{"compound": "rhombohedral SrAlInSnO6", "space_group": "No. 146", "system": "-1% (11-20) biaxial strain", "method": "GGA-PBEsol", "static dielectric constant": 9.5}